{"formula": "BiTi8O7", "sg": "No. 65", "xc": "HSE06", "theoretical band gap [eV]": 0.00}
{"formula": "Rb3UNp2Se6", "sg": "No. 12", "xc": "HSE06", "theoretical band gap [eV]": 0.90}
{"formula": "Rb2YbMgSb2", "sg": "P-4m2", "xc": "HSE06", "theoretical band gap [eV]": 1.56}
{"formula": "Cu5Au2Zn4", "sg": "No. 12", "xc": "r2SCAN", "theoretical band gap [eV]": 0.00}